DFT results

Within rVV10, PbB2SO2F2 [Cm, monoclinic] (remark: doubtful: the cell and its end members may not have kept one structure) is found to have an energy of mixing from PbB2O3F2 and PbB2S3F2 in the P31m structure of 38.86 meV/atom.